1. trigonal ordered Y2In0.5Al0.5N3 in P3m1, #156, neutral vacancy on the Y sublattice (V_Y) (site 1 of 4), 36-atom cell: DFT-PBEsol average outward movement of the atoms coordinating the defect site 0.182 Å, largest atomic shift in the host crystal 0.189 Å